Calculated properties

[r2SCAN on HSE06 geometries] wurtzite GaN (P63mc), Tc on Ga's site, charge +1, spin 1/2, about Cs symmetry, nucleus: Ga with 4 N at 1.93 to 1.98 Å, 3.15 Å from the atom with the most spin, mean of 4 alike (remark: the isotropic part lacks core polarization; in a test radical the isotropic part was over 25% off the all-electron value): isotropic hyperfine parameter a(⁶⁹Ga) = 24.2 MHz, ⁶⁹Ga anisotropic hyperfine parameter b (A∥ = a + 2b) = 2.00 MHz